LaMg2As2 (space group P-3m1) | HSE06 hybrid DFT | calculated bandgap 0.00 eV
Zn4Au4Ca2SrBa (space group C2/m) | HSE06 hybrid DFT | calculated bandgap 0.00 eV
Ni2AuGa (space group P4/mmm) | HISS | calculated bandgap 0.00 eV
Cu2AsTe (space group P-6m2) | mBEEF | calculated bandgap 0.00 eV
cadmium cyanamide (space group R-3m) | DSH | calculated bandgap 4.35 eV
AlCu2Si2 (space group P-3m1) | HSE06 hybrid DFT | calculated bandgap 0.00 eV
zincblende cadmium telluride, -1.6% uniaxial deformation along [110] | MS2 | calculated bandgap 0.95 eV [experiment: unstrained CdTe (F-43m): band gap 1.45 eV (bulk)]
Bi4Se3O4 (space group Amm2), -3.6% biaxial strain in the (010) plane, other dimensions held | DD-RSH-CAM | calculated bandgap 1.26 eV
In2SeS (space group Cm), -1% uniaxial strain along [010] | rev-vdW-DF2 (remark: doubtful: two programs disagree under rev-vdW-DF2) | calculated bandgap 0.97 eV
NiCoRh4La2B2 (space group I4/mmm) | PBEsol+SOC | calculated bandgap 0.00 eV
ZrCu3 (space group P63/mmc) | HSE06 hybrid DFT | calculated bandgap 0.00 eV
Al3GaIn2As6 (space group P31m) | DSH | calculated bandgap 1.77 eV